At the r2SCAN+D3(BJ) level, BaCu2P2 in P4/nmm shows a theoretical band gap of 0.0 eV.
At the PBEsol level, a (110) film of Ca3Mg2Al (about 11 Å thick, with Sr for the outermost Ca) shows a mean distance to the nearest neighbour of 3.290 Å, a height between the outermost atoms of 9.298 Å and a distance from a replaced site to the nearest atom of the rest of the film of 3.357 Å.
At the r2SCAN level, Al-site In (site 1 of 5) in trigonal ScAl5N6 in P3m1, no. 156 (1 out of 20) shows a substitution energy of 3.4 eV.
According to HSE06, the (010) face of monoclinic AgCu3Au4Sn4 in C2/m, no. 12 (19.6 Å thin film) (remark: doubtful: it includes the strain energy of another functional's geometry) has a surface energy of 0.8 J/m².
According to r2SCAN, the (0001) surface of Ir7Rh2 in P-31m (13.2 Å film) has a surface energy of 2.5 J/m².
According to HSE06, Sb substituting for Te (site 1 of 2) in Cd6SSe3Te2 in Pm (1 in 8) (remark: doubtful) has a net spin moment of the cell of 1 μB and a largest spin moment on one atom of 0.234 μB.
According to HSE06, the (010) face of orthorhombic MnCoB2 in Pmc21, no. 26 (7.9 Å thin film) (remark: doubtful: the cells may be in different spin or electronic states, so their differences needn't come from the stated change) has a density of states within about 0.2 eV of the Fermi level of 0.117 states/eV per atom and a spin polarisation near the Fermi level of 58.65 %.
According to r2SCAN, monoclinic La6NSe3S2 in C2/m, no. 12 has a shortest distance between two atoms of 2.690 Å.